First-principles data

Q: What does r2SCAN+rVV10 give for the reaction Zn-O + H2O → Zn-OH + H-O of one molecule with one Zn-O bond in non-crystalline ZnSnO$_{3}$ (at one Zn–O bond of 2.01 Å, chosen for a low-energy transition state, attacked Zn 4-coordinate in O, leaving O bonded to 2 Sn and 1 Zn at 98° and 132° to the bond, post-reaction structure) (remark: a learned potential made the glass; other bonds change too)?
A: The Bader charge of the attacked Zn is 1.35 e, the Bader charge of the leaving O is -1.30 e, the Bader charge of the molecule's O is -1.32 e and the Bader charge of the transferred H is 0.64 e.

Q: What does r2SCAN on HSE06 geometries give for a pair made of Ge substituting for Si and an interstitial K atom in α-quartz silicon dioxide (charge 0, spin 1/2, about C1 symmetry, nucleus: K with 8 O at 2.43 to 2.88 Å, part of the defect, 3.09 Å from the atom with the most spin) (remark: this charge is never the stable one; the isotropic part lacks core polarization)?
A: The isotropic ³⁹K hyperfine coupling a is 1.04 MHz and the axial ³⁹K hyperfine coupling b (A∥ = a + 2b) is 0.09 MHz.

Task: estimate the HSE06-D3(BJ)//r2SCAN+rVV10 result for the ligand transfer F* + Al(C2H5)3 → C2H5* + AlF(C2H5)2, which hands C2H5 to a top Al atom (originally bonded to 3 O and 3 F) on α-Al$_{2}$O$_{3}$(0001) slab with a fluorinated surface holding 15.3 F per nm² (1.37 nm² surface cell) (remark: not checked against measurements; a surface atom is also pulled from its site).
Answer: reaction energy (from the separated reactants to the adsorbed products, before desorption) 0.17 eV

Q: What does LAK with a full core hole on r2SCAN geometries give for an O atom (neighbours In at 2.08 Å (which has 6 O), In at 2.17 Å (6 O), In at 2.28 Å (5 O), In at 2.29 Å (6 O)) in amorphous InZnO_x (In/Zn = 5/1) (defect-free, melt-quenched sample 7, broadened by 1 eV, energy scale aligned to the experimental peak of ZnO) (remark: such values missed their lab check; a learned potential made the glass)?
A: The onset of the O K-edge absorption (where the cross-section reaches 0.25 Mb) is 531.77 eV, the centroid of the O K-edge absorption (over 528 to 548 eV) is 538.10 eV, the peak energy of the O K-edge absorption (1st of 2 peaks) is 533.4 eV and the peak energy of the O K-edge absorption (2nd of 2 peaks) is 537.2 eV.

Task: estimate the DFT-r2SCAN result for Ag substituting for Al at the Σ3 (111)[1$\bar{1}$0] symmetric tilt grain boundary in NiAl with the CsCl structure (on the most open Al site of the GB, 1 solute/0.57 nm²) (remark: not checked against measurements).
Answer: segregation energy from a substitutional site in bulk NiAl (negative if bound) -0.39 eV

Q: What does HSE06 at r2SCAN's lattice give for F substituting for O in α-beryllia (q = -1, point group Cs)?
A: The bond length F-Be (the shortest at the defect) is 1.489 Å.

Q: What does PBEsol on HSE06 geometries give for a pair made of W substituting for Hf and an O vacancy defect in HfZrO$_{4}$ (hafnium zirconate) (space group Pc, No. 7) (polar orthorhombic phase, Hf and Zr in alternate (001) planes, charge -1, spin 1/2, on the O site with 1 Hf and 2 Zr at a mean 2.11 Å, about C1 symmetry, nucleus: O with 1 Hf at 2.06 Å, 1 W at 2.06 Å and 1 Zr at 2.26 Å, 2.06 Å from the atom with the most spin) (remark: this charge is never the stable one; the ground state is unsure; the sign means little, as η is near 1)?
A: The quadrupole coupling eQVzz/h of ¹⁷O is -2.83 MHz.

Task: estimate the DFT-r2SCAN result for the (100) surface plane of cubic BN (boron nitride) (space group F$\bar{4}$3m, No. 216) (topmost B atom on the B-terminated side of a relaxed 18.0 Å thick (1×1) slab, other side N-terminated, cleaved between planes 0.90 Å apart) (remark: may depend on the slab's thickness).
Answer: outward displacement from the bulk site -0.05 Å, lateral displacement from the bulk site 0.00 Å, Bader charge 1.26 e, shortest B-N distance 1.531 Å and atomic magnetic moment 0.22 μB

Task: estimate the RPBE + harmonic transition-state theory on rescaled r2SCAN geometries and vibrations result for interstitial S (S$_\text{i}$) diffusion in orthorhombic Ni$_{2}$Si (dinickel silicide) (space group Pnma, No. 62) (along [010], the fastest diffusion direction, p(H$_{2}$S) = p(H$_{2}$) = 1 bar, assuming a dilute solution and no compound formation) (remark: not checked against measurements; the small cell strains the interstitial, raising its energy; the small cell strains the saddle, raising its energy; an unconverged hop may be higher).
Answer: log10 of the permeability in atoms/(m s) (100 °C) -41.8, log10 of the permeability in atoms/(m s) (400 °C) -14.7 and log10 of the permeability in atoms/(m s) (800 °C) -2.0

Q: What does DFT (LDA) give for α-PbO$_{2}$-structured TiO$_{2}$ with 1 Ga_Ti and 1 P_Ti substitutions in 8 formula units (lowest in energy of the arrangements tried, cell shape and volume relaxed) (remark: the same calculation in r2SCAN+rVV10 missed its lab check; these methods wrongly put other TiO2 phases below rutile; the α-PbO2-type cell's phonons weren't tested)?
A: The energy relative to the rutile phase is -22.7 meV per formula unit.

Q: What does DFT-HSE06 give for an O vacancy with added S near the interface of SiO$_{2}$ on the polar faces of 4H-SiC (0.7 Å from interface 2 on the amorphous SiO$_{2}$ side, C-face (000$\bar{1}$) 4H-SiC/SiO$_{2}$ interface) (remark: one site in one model; not checked against measurements)?
A: The binding energy (positive if bound) relative to a free S atom (charge +1 before and after) is 4.19 eV, the binding energy (positive if bound) relative to a free S atom (charge 0 before and after) is 3.44 eV, the binding energy (positive if bound) relative to a free S atom (charge -1 before and after) is 3.16 eV, the binding energy (positive if bound) relative to a free S atom (Fermi level at the VBM of 4H-SiC) is 3.53 eV, the binding energy (positive if bound) relative to a free S atom (Fermi level at mid-gap of 4H-SiC) is 3.44 eV and the binding energy (positive if bound) relative to a free S atom (Fermi level at the CBM of 4H-SiC) is 3.44 eV.

Q: What does HSE06 on r2SCAN geometries give for a Zn atom (neighbours O at 1.90, 2.00, 2.01 and 2.08 Å; nearest metal Ga at 2.79 Å; 2.09 Å from the defect) at an O vacancy (charge +2; the missing O was bonded to 1 In and 2 Zn; nearest metals Zn at 2.0 Å, In at 2.0 Å, Zn at 2.1 Å, Ga at 3.5 Å and In at 3.7 Å) in a-In–Ga–Zn–O with cation ratio In:Ga:Zn = 1:2:1 (remark: such values missed their lab check; a learned potential made the glass; includes a lasting rearrangement of the glass)?
A: The quadrupole coupling C_Q of ⁶⁷Zn is 22.3 MHz and the field-gradient asymmetry η is 0.81.